First-principles data

We ran SevenNet-l3i5 (machine-learned potential) on cubic BaTiO3 [Pm-3m] and found that its relative total energy (P4mm phase taken as zero) is 9.40 meV atom⁻¹.

When cubic perovskite PbTiO3 (Pmmm prior to relaxation) is calculated with PW91, the relative total energy (P4mm phase taken as zero) is 36.38 meV atom⁻¹.

When Ba2ZrTiO6 [Fm-3m] is calculated with rigid-ion Morse (force field) (remark: doubtful), the relative total energy (P4mm phase taken as zero) is -7.04 meV atom⁻¹.